First-principles data

wurtzite BeO in P6$_{3}$mc, interstitial tungsten; HSE06 (remark: this charge state isn't settled); d$_{NN}$(W–Be) at q = -2 2.06 Å; d$_{NN}$(W–Be) at q = -4 1.98 Å